Calculated properties

| Formula | System | Theory | Remark | Core-level Hf 4f7/2 binding energy (from the vacuum level of the adsorbate-free surface, calibrated to one measured line) [eV] |
|---|---|---|---|---|
| hydroxylated monoclinic HfO2(-111) surface (2.3 terminal OH/nm², 2.3 bridging OH/nm²) | surface Hf atom (bonded to 6 O, and to S of the adsorbate; 1.6 Å below the adsorbate-free surface's top heavy atom) beside intact adsorbed COS, surface concentration Γ = 0.76 nm⁻² | r2SCAN ΔSCF on r2SCAN+rVV10 geometries | its lab check passed, but had no case like this; its calibration, in a metal, may not carry over; at best metastable, as a reacted form is lower; less sure for a transition metal in a compound | 21.49 |